DFT results

crystal & symmetry & case & theory & remark & result \\
\hline
diamond cubic elemental silicon & - & $\mathrm{B_{Si}}$–$\mathrm{Sb_{Si}}$ complex, in its lowest form at each charge & r²SCAN & - & lowest eigenvalue of the elastic dipole tensor in charge state 0 (positive for lattice expansion) -3.8 eV; middle principal value of the elastic dipole tensor P$_{ij}$ at q = 0 (positive = expands the crystal) -3.8 eV; P$_1$ in the 0 charge state (elastic dipole principal values ordered P$_1$ ≥ P$_2$ ≥ P$_3$, positive for dilatation of the crystal) -2.3 eV \\
indium gallium zinc oxide & P2/m & $\mathrm{Zn_{Ga}}$–$\mathrm{Zn_{Ga}}$ complex, with its cations ordered, in its lowest form at each charge & DD-r2SCAN & the supercell may bias an open shell's anisotropy; not checked against measurements & lowest principal value of the defect elastic dipole, q = -1, Fermi energy at the valence-band maximum (expansion positive) 4.9 eV; elastic dipole P$_{mid}$ (intermediate eigenvalue, positive for outward expansion of the crystal), charge -1, E$_F$ = VBM 6.7 eV; highest elastic dipole principal value for the defect with charge -1, Fermi level at the top of the valence band (expansion positive) 11.2 eV \\
wurtzite AlN & P63mc & B on Al's site next to a vacancy of N, in its lowest form at each charge & HSE06 & not checked against measurements & lowest principal value of the defect elastic dipole, q = -1, Fermi energy at the valence-band maximum (expansion positive) -16.2 eV; elastic dipole P$_{mid}$ (intermediate eigenvalue, positive for outward expansion of the crystal), charge -1, E$_F$ = VBM -0.5 eV; highest elastic dipole principal value for the defect with charge -1, Fermi level at the top of the valence band (expansion positive) 6.9 eV \\
monoclinic hafnium(IV) oxide & - & $\mathrm{Hg_{Hf}}$, in its lowest form at each charge & HSE06 & not checked against measurements & lowest eigenvalue of the elastic dipole tensor in charge state 0 (positive for lattice expansion) 6.3 eV; middle principal value of the elastic dipole tensor P$_{ij}$ at q = 0 (positive = expands the crystal) 15.1 eV; P$_1$ in the 0 charge state (elastic dipole principal values ordered P$_1$ ≥ P$_2$ ≥ P$_3$, positive for dilatation of the crystal) 18.3 eV \\
monoclinic gallium sesquioxide & - & $\mathrm{Te_{O}}$, in its lowest form at each charge & DD-r2SCAN & not checked against measurements & lowest principal value of the defect elastic dipole, q = +2, Fermi energy at the valence-band maximum (expansion positive) 11.9 eV; elastic dipole P$_{mid}$ (intermediate eigenvalue, positive for outward expansion of the crystal), charge +2, E$_F$ = VBM 24.0 eV; highest elastic dipole principal value for the defect with charge +2, Fermi level at the top of the valence band (expansion positive) 33.8 eV \\
monoclinic ZrO2 & P21/c & Pb on Zr's site, in its lowest form at each charge & HSEsol & not checked against measurements & lowest eigenvalue of the elastic dipole tensor in charge state 0 (positive for lattice expansion) 2.9 eV; middle principal value of the elastic dipole tensor P$_{ij}$ at q = 0 (positive = expands the crystal) 5.1 eV; P$_1$ in the 0 charge state (elastic dipole principal values ordered P$_1$ ≥ P$_2$ ≥ P$_3$, positive for dilatation of the crystal) 6.2 eV \\
hafnium zirconate & Pc & $\mathrm{C_{i}}$, an ordered alloy, in the lowest form on its migration path & HSE06 & a rival form or path lies close; not checked against measurements & lowest principal value of the defect elastic dipole, q = -2, Fermi energy at the valence-band maximum (expansion positive) 6.1 eV; elastic dipole P$_{mid}$ (intermediate eigenvalue, positive for outward expansion of the crystal), charge -2, E$_F$ = VBM 19.4 eV; highest elastic dipole principal value for the defect with charge -2, Fermi level at the top of the valence band (expansion positive) 21.4 eV \\
4H-carborundum & P6$_3$mc & $\mathrm{B_{C}}$–$\mathrm{C_{i}}$ complex, in its lowest form at each charge & HSE06 & not checked against measurements & lowest principal value of the defect elastic dipole, q = -1, Fermi energy at the valence-band maximum (expansion positive) 16.0 eV; elastic dipole P$_{mid}$ (intermediate eigenvalue, positive for outward expansion of the crystal), charge -1, E$_F$ = VBM 22.2 eV; highest elastic dipole principal value for the defect with charge -1, Fermi level at the top of the valence band (expansion positive) 28.1 eV \\
cubic yttrium sesquioxide & Ia$\bar{3}$ & $\mathrm{B_{Y}}$–$\mathrm{V_{Y}}$ complex, in the lowest form on its migration path & r²SCAN & a rival form or path lies close; not checked against measurements & lowest principal value of the defect elastic dipole, q = -3, Fermi energy at the valence-band maximum (expansion positive) -3.9 eV; elastic dipole P$_{mid}$ (intermediate eigenvalue, positive for outward expansion of the crystal), charge -3, E$_F$ = VBM 2.9 eV; highest elastic dipole principal value for the defect with charge -3, Fermi level at the top of the valence band (expansion positive) 21.5 eV \\
B4 zinc monoxide & - & $\mathrm{Fe_{Zn}}$, in its lowest form at each charge & DD-r2SCAN & not checked against measurements & lowest eigenvalue of the elastic dipole tensor in charge state 0 (positive for lattice expansion) 1.1 eV; middle principal value of the elastic dipole tensor P$_{ij}$ at q = 0 (positive = expands the crystal) 1.2 eV; P$_1$ in the 0 charge state (elastic dipole principal values ordered P$_1$ ≥ P$_2$ ≥ P$_3$, positive for dilatation of the crystal) 2.5 eV \\
theta-aluminum(III) oxide & - & $\mathrm{Li_{i}}$, in the lowest form on its migration path & GGA-PBEsol & not checked against measurements & lowest principal value of the defect elastic dipole, q = +1, Fermi energy at the valence-band maximum (expansion positive) 0.4 eV; elastic dipole P$_{mid}$ (intermediate eigenvalue, positive for outward expansion of the crystal), charge +1, E$_F$ = VBM 6.7 eV; highest elastic dipole principal value for the defect with charge +1, Fermi level at the top of the valence band (expansion positive) 12.8 eV \\
zinc-blende GaP & F-43m & interstitial P, in its lowest form at each charge & DD-r2SCAN & not checked against measurements & lowest principal value of the defect elastic dipole, q = -1, Fermi energy at the valence-band maximum (expansion positive) 8.3 eV; elastic dipole P$_{mid}$ (intermediate eigenvalue, positive for outward expansion of the crystal), charge -1, E$_F$ = VBM 11.5 eV; highest elastic dipole principal value for the defect with charge -1, Fermi level at the top of the valence band (expansion positive) 18.7 eV \\